1. Cd1 Se3 Zn2 in Imm2: PBEsol (remark: doubtful) static k value 11
2. ordered Ge0.625Si0.375 in Pm: GFN1-xTB (tight binding) computed minimum direct energy gap 0.333 eV
3. quaternary Heusler MnCoNiSn, biaxial ε_∥ = -1%, (001) plane: HISS mean atomic volume 14 Å³/atom
4. Ga1 Hf4 Ni1 in I422: PBEsol bulk modulus B_0 133 GPa